DFT results

At the scalar-relativistic LDA level, an isolated pair of neutral Na and Ni atoms (lowest electronic state found, head-on collision, by centre-of-mass energy) (remark: not checked against measurements) shows a minimum internuclear distance at a collision energy of 1 eV of 1.644 Å, a minimum internuclear distance at a collision energy of 3 eV of 1.496 Å, a minimum internuclear distance at a collision energy of 10 eV of 1.282 Å, a minimum internuclear distance at a collision energy of 30 eV of 1.075 Å, a minimum internuclear distance at a collision energy of 100 eV of 0.844 Å and a minimum internuclear distance at a collision energy of 300 eV of 0.621 Å.
According to scalar-relativistic Hartree-Fock, the arsenic–selenium neutral-atom pair in isolation (b = 0 trajectory on the lowest electronic state found, as a function of relative translational energy) (remark: not checked against measurements) has a minimum internuclear distance at a collision energy of 1000 eV of 0.603 Å and a minimum internuclear distance at a collision energy of 3000 eV of 0.4194 Å.
According to scalar-relativistic ωB97M-V, the chromium–selenium neutral-atom pair in isolation (b = 0 trajectory on the lowest electronic state found, as a function of relative translational energy) (remark: not checked against measurements) has a minimum internuclear distance at a collision energy of 1000 eV of 0.547 Å and a minimum internuclear distance at a collision energy of 3000 eV of 0.3842 Å.
At the scalar-relativistic Hartree-Fock level, the ruthenium–palladium neutral-atom pair in isolation (b = 0 trajectory on the lowest electronic state found, as a function of relative translational energy) (remark: not checked against measurements) shows a minimum internuclear distance at a collision energy of 1000 eV of 0.694 Å and a minimum internuclear distance at a collision energy of 3000 eV of 0.4949 Å.
At the scalar-relativistic Hartree-Fock level, the tantalum–iridium neutral-atom pair in isolation (b = 0 trajectory on the lowest electronic state found, as a function of relative translational energy) (remark: not checked against measurements; lacks spin-orbit coupling, which matters here) shows a minimum internuclear distance at a collision energy of 1 eV of 1.970 Å, a minimum internuclear distance at a collision energy of 3 eV of 1.825 Å, a minimum internuclear distance at a collision energy of 10 eV of 1.638 Å, a minimum internuclear distance at a collision energy of 30 eV of 1.442 Å and a minimum internuclear distance at a collision energy of 100 eV of 1.205 Å.
According to scalar-relativistic MP2, the chromium–indium neutral-atom pair in isolation (b = 0 trajectory on the lowest electronic state found, as a function of relative translational energy) (remark: not checked against measurements) has a minimum internuclear distance at a collision energy of 3000 eV of 0.4272 Å.
According to scalar-relativistic MP2, the isolated neutral Li–Li diatomic system (b = 0 trajectory on the lowest electronic state found, as a function of relative translational energy) (remark: not checked against measurements) has a minimum internuclear distance at a collision energy of 1 eV of 1.675 Å, a minimum internuclear distance at a collision energy of 30 eV of 0.595 Å, a minimum internuclear distance at a collision energy of 100 eV of 0.3668 Å, a minimum internuclear distance at a collision energy of 300 eV of 0.1965 Å and a minimum internuclear distance at a collision energy of 1000 eV of 0.0860 Å.
At the scalar-relativistic ωB97M-V level, the chromium–platinum neutral-atom pair in isolation (b = 0 trajectory on the lowest electronic state found, as a function of relative translational energy) (remark: not checked against measurements) shows a minimum internuclear distance at a collision energy of 300 eV of 0.858 Å, a minimum internuclear distance at a collision energy of 1000 eV of 0.643 Å and a minimum internuclear distance at a collision energy of 3000 eV of 0.4632 Å.
According to scalar-relativistic ωB97M-V, the fluorine–yttrium neutral-atom pair in isolation (b = 0 trajectory on the lowest electronic state found, as a function of relative translational energy) (remark: not checked against measurements) has a minimum internuclear distance at a collision energy of 1000 eV of 0.4468 Å and a minimum internuclear distance at a collision energy of 3000 eV of 0.2918 Å.
At the scalar-relativistic LDA level, the carbon–yttrium neutral-atom pair in isolation (b = 0 trajectory on the lowest electronic state found, as a function of relative translational energy) (remark: not checked against measurements) shows a minimum internuclear distance at a collision energy of 1 eV of 1.373 Å, a minimum internuclear distance at a collision energy of 3 eV of 1.319 Å, a minimum internuclear distance at a collision energy of 10 eV of 1.196 Å, a minimum internuclear distance at a collision energy of 30 eV of 1.029 Å, a minimum internuclear distance at a collision energy of 100 eV of 0.812 Å and a minimum internuclear distance at a collision energy of 300 eV of 0.601 Å.
At the scalar-relativistic CCSD(T) level, the yttrium–indium neutral-atom pair in isolation (b = 0 trajectory on the lowest electronic state found, as a function of relative translational energy) (remark: not checked against measurements; less sure, as one determinant describes the pair poorly) shows a minimum internuclear distance at a collision energy of 1 eV of 2.294 Å and a minimum internuclear distance at a collision energy of 3 eV of 2.124 Å.
At the scalar-relativistic ωB97M-V level, the germanium–tin neutral-atom pair in isolation (b = 0 trajectory on the lowest electronic state found, as a function of relative translational energy) (remark: not checked against measurements) shows a minimum internuclear distance at a collision energy of 1 eV of 1.919 Å, a minimum internuclear distance at a collision energy of 3 eV of 1.815 Å, a minimum internuclear distance at a collision energy of 10 eV of 1.616 Å, a minimum internuclear distance at a collision energy of 30 eV of 1.384 Å, a minimum internuclear distance at a collision energy of 100 eV of 1.118 Å and a minimum internuclear distance at a collision energy of 300 eV of 0.891 Å.